Simulation summary

r²SCAN+rVV10 predicts that Si2C3H6Cl4 (P-1) has a VB1–VB2 splitting of 0.73 eV. r²SCAN+U+rVV10 gives KBiVCl₆ (potassium bismuth vanadium chloride) (P-31c) a magnetization M of 0.33 μB per atom. r²SCAN with spin–orbit coupling gives SrAlSiH (P3m1) a spin splitting ΔE_VB of 8 meV, a coefficient α of the SOC-induced valence-band spin splitting of 0.15 eV Å, a spin splitting of the conduction band of 3 meV and a SOC-induced spin-splitting parameter α (conduction band) of 0.08 eV Å. r²SCAN gives intermetallic MnNiRhZn (F-43m) a plasma frequency ω_p of 4.56 eV, an rms electron group velocity at E_F of 5.47 ×10⁵ m/s, a resistivity–mean free path product (ρλ) of 13.3 ×10⁻¹⁶ Ω m² and a current spin polarisation P of 17 %. r²SCAN gives Y₄Rh₇Sb₆ (yttrium rhodium antimonide) (Im-3m) a Re ε_r at 633 nm wavelength of -0.09 and an ε″(633 nm) of 20. r²SCAN predicts that intermetallic Mg₃Pd₅ (Cmmm) has an absorptive part of the interband relative permittivity at 3 eV of 9.1 and an absorptive part of the interband relative permittivity at 5 eV of 4.3. r²SCAN gives intermetallic CaRuRh₂Ga₄ (R-3m) a ΔH_f of -0.60 eV/atom. r²SCAN+rVV10 predicts that C12H8CuN10 (P21/c) has a Cu-site V_zz of -15.1 ×10²¹ V/m², an EFG asymmetry (Cu) of 0.26, an abs(C_Q) for Cu of 80.3 MHz and a highest nuclear quadrupole resonance frequency of copper of 40.6 MHz. HSE06 predicts that BaBe2As2 (I4/mmm) has a calculated minimum direct energy gap of 0.81 eV, a calculated band gap with SOC of 0.56 eV and a calculated spin-orbit-corrected direct band-gap energy of 0.68 eV. r²SCAN predicts that intermetallic Sr₂AgIn₃ (Cm) has a 4d-projected local density of states at the Fermi level per eV per strontium atom of 0.52, a 4d-projected local density of states at the Fermi level per eV per silver atom of 0.055, a 5s-projected local density of states at the Fermi level per eV per indium atom of 0.036 and a 5p-projected local density of states at the Fermi level per eV per indium atom of 0.53. r²SCAN gives ordered Sr₀.₅Ca₀.₅Zn₅ (Pmmm) a bulk elastic modulus of 68 GPa. r²SCAN gives intermetallic La₄Sn (Imma) a plasma frequency ω_p of 2.50 eV, an rms electron group velocity at E_F of 2.57 ×10⁵ m/s, a resistivity–mean free path product (ρλ) of 21.9 ×10⁻¹⁶ Ω m², a minimum plasma frequency of 2.10 eV, a maximum plasma energy ħω_p of 2.69 eV and an electrical resistivity times electron mean free path (ρ·λ) for transport along the best axis of 19.0 ×10⁻¹⁶ Ω m².